formula; symmetry; system; method; remark; result
bare α-quartz SiO₂(0001) reconstructed into surface Si–O–Si bridges; -; "etch step (*O)3SiF + HF(g) → (*O)2SiF2 + *OH (HF breaking the Si-O back bond; once the site has reacted with 1 HF), 1.44 nm² surface cell"; r2SCAN+rVV10; not checked against measurements; "adsorption energy before reaction (negative if bound) -0.34 eV; reaction energy (from the separated reactants to the product) 0.12 eV; reaction energy (from the separated reactants to the product, at the best site found) -0.41 eV"
a-Co₂₀Si₈₀; -; rapid quench from the liquid, moments initialised ferromagnetically; PBEsol; "not fully relaxed; a learned potential made the glass"; "shortest distance from Co to the nearest Co 2.46 Å; shortest distance from Co to the nearest Si 2.17 Å; shortest distance from Si to the nearest Si 2.27 Å"
amorphous oxide of Ga and Zn in the atomic ratio 2:1; -; "Ga atom (neighbours O at 1.80, 1.86 and 1.92 Å; H at 1.65 Å; nearest metal Zn at 3.06 Å; 1.65 Å from the defect) at an O vacancy holding one H (charge +1; as H on metal; the missing O was bonded to 2 Ga and 1 Zn; nearest metals Zn at 1.9 Å, Ga at 2.0 Å, Ga at 2.5 Å, Ga at 3.1 Å and Ga at 3.2 Å)"; HSE06 on r2SCAN geometries; "such values missed their lab check; a learned potential made the glass"; "quadrupole coupling C_Q of ⁷¹Ga -22.3 MHz; field-gradient asymmetry η 0.88"
NH₂/NH-terminated β-Si₃N₄(0001) (6.0 NH₂ nm⁻², 6.0 NH nm⁻²); -; band of the antisymmetric N-H stretch of NH2 bonded to Hf (3 modes per cell) at the reacting site after the step N-HfCl(NH2)2* + NH3 → N-Hf(NH2)3* + HCl (earlier: HfCl4 binds at N-H and loses Cl as HCl, then NH3 replaces the grafted group's Cl with NH2, releasing HCl (twice)), cell area 1.5 nm²; PBEsol; "not checked against measurements; the product may have lower forms; rough, from few k-points"; infrared intensity (per cell, summed over both in-plane directions) 2.3 km/mol
corundum (Al₂O₃); -; Ge_Al-V_O, spin-polarized, total moment 1 μB at charge state +2 and 0 μB at charge state +1; r²SCAN; "one charge is never the lowest (negative U); such barriers missed their lab check, and real ones can be far lower"; "Marcus capture barrier (electron capture at charge +2) 2.27 eV; classical capture barrier from the configuration-coordinate curves (hole capture at charge +1) 0.01 eV; Marcus capture barrier (hole capture at charge +1) 0.01 eV"
reaction Ni(CH2CHCH2)(Cp)* → Ni(cyclo[CCHCHCHCH])(CH2CHCH2)* + H* on Ni/Si-terminated NiSi(111) precovered with 2.6 N(CH3)2 per nm²; -; surface cell area 1.16 nm²; harmonic transition-state theory on r2SCAN+rVV10//rev-vdW-DF2; "the same calculation in rev-vdW-DF2 missed its lab check on clean surfaces' barriers; the barrier may be too high, as the path starts above the reactants' lowest state; the layer rearranges into a higher form than its reference, and a lower one may exist; any barrier to entering the layer is left out; may be too fast, as any rise to the separated fragments isn't counted"; log10 of the reaction probability per collision from the gas (300 °C, if the layer doesn't block it) -1.7
cubic MgO; Fm3̄m; primary knock-on magnesium atom, [-1 -0.88 -0.23] knock-on in a 184-atom cell at 0 K, 6-fold coordinated by O, launched 42° from the vector to a bonded neighbour, initial line of flight passing 0.6 Å from the Mg atom 2.9 Å ahead; r2SCAN molecular dynamics; -; "greatest kinetic energy of any other atom (after a recoil of 35.7 eV) 12.4 eV; greatest kinetic energy of any other atom (after a recoil of 42.8 eV) 16.2 eV; greatest kinetic energy of any other atom (after a recoil of 51.4 eV) 20.8 eV; greatest kinetic energy of any other atom (after a recoil of 61.6 eV) 26.2 eV; greatest kinetic energy of any other atom (after a recoil of 67.5 eV) 29.2 eV; greatest kinetic energy of any other atom (after a recoil of 74 eV) 32.4 eV"
Ta-site Pt in amorphous Ir₄₅Ta₅₅; -; averaged over sites; r²SCAN; a learned potential made the glass; "Bader charge of Pt -1.21 e; Bader volume of Pt 18.6 Å³; magnetic moment of Pt 0 μB; distance from Pt to its nearest atom 2.66 Å"
splitting of adsorbed Al(C2H5)2Cp into adsorbed Al(C₂H₅)₂ and adsorbed cyclopentadienyl on Al/Rh-terminated RhAl(110); -; -; RPBE//rev-vdW-DF2; an adsorbate's ring lies on the surface, and has nearly left its metal; activation barrier from the adsorbed reactant 0.54 eV
O-site vacancy in 5:1 In:W amorphous oxide (cation atomic ratio); -; averaged over sites; HSE06 (relaxed in HSE06) + transition-state theory with r2SCAN prefactors; "a learned potential made the glass; not checked against measurements"; "log10 of the lowest-barrier hop's rate per second (charge +2, the vacancy moves, at 100 °C) 4.2; log10 of the lowest-barrier hop's rate per second (charge +2, the vacancy moves, at 250 °C) 6.7; log10 of the lowest-barrier hop's rate per second (charge +2, the vacancy moves, at 400 °C) 8.0"
porous organosilicate glass (SiCOH) with two methyl groups to three Si (modelled as Si27C18O45H54); -; reaction Si-CH3 + H2S → Si-SH + CH4 of one molecule with one Si-CH3 bond, at one 1.84 Å bond picked as typical, with the attacked Si bonded to 3 O and 1 C, and the leaving C to 3 H and 1 Si at angles of 110°, 111° and 111° to the bond; PBE0-D3(BJ) on r2SCAN+rVV10 geometries; "barely checked against measurements; the glass is a bond-switching model; probably about 0.2 eV too low, to judge by coupled cluster on molecules"; "transition-state energy (relative to the free gas and the empty glass) 2.23 eV; activation barrier (from the molecule's lowest state beside the bond) 2.63 eV"
antipolar Pbca-HfO₂ with 3.12% of the host cations replaced by silicon and 3.12% by cerium; -; no applied stress, one SQS realization with cell contents Hf₃₀SiCeO₆₄; LDA; not checked against measurements; calculated band gap (counting any defect levels) 2.1 eV
wurtzite AlN; -; Os_Al center, charge +3, spin 1, about C3v symmetry, nucleus: N with 1 Os at 1.86 Å and 3 Al at 2.00 to 2.03 Å, 1.86 Å from the atom with the most spin, mean of 3 alike; HSE06; -; "isotropic ¹⁴N hyperfine coupling a 0.39 MHz; axial ¹⁴N hyperfine coupling b (A∥ = a + 2b) -2.41 MHz; quadrupole coupling eQVzz/h of ¹⁴N 1.75 MHz; field-gradient asymmetry η 0.32; net spin on the atom (in its Voronoi cell) 0.140 electrons; net s spin on the atom (in its PAW sphere) 0.002 electrons"
bare monoclinic-phase HfO₂ (001) substrate; -; "surface O atom (bonded to 2 Hf; 0.2 Å below the adsorbate-free surface's top heavy atom) beside reacted SiCl4 (split into Cl3Si (on Hf and O) and Cl (on Hf)), coverage = 0.95/nm2"; PBEsol ΔSCF on r2SCAN+rVV10 geometries; "its lab check passed, but had no case like this; the surface is metastable, as it has a lower form; includes a rearrangement of the slab; other products may be lower"; "core-level O 1s binding energy (from the vacuum level of the adsorbate-free surface, calibrated to one measured line) 535.18 eV; core-level O 1s binding-energy shift (relative to the substrate's own line) -1.00 eV"
amorphous Si2N2O with 1.7 NH2, 3.4 OH and 3.4 NH per nm²; -; I atom (bonded to Hf) of intact adsorbed HfI4, coverage 0.85 per nm²; PBEsol ΔSCF on r2SCAN+rVV10 geometries; "its lab check passed, but had no case like this; one small patch, and a learned potential made the glass; the surface is metastable, as it has a lower form; a bond of the surface opens"; core-level I 3d5/2 binding energy (from the vacuum level of the adsorbate-free surface, calibrated to one measured line) 623.17 eV
amorphous mixed oxide of indium, gallium and zinc in the atomic proportions 1:1:2; -; "O atom (bonded to 1 In, 1 Ga and 2 Zn; 3.69 Å from the defect) at interstitial H (charge +1; as a hydroxyl; nearest metals In at 2.7 Å, In at 2.8 Å, Zn at 2.9 Å, Zn at 2.9 Å and Ga at 3.1 Å)"; LAK on r2SCAN geometries; "such values missed their lab check; a learned potential made the glass"; quadrupole coupling C_Q of ¹⁷O 1.83 MHz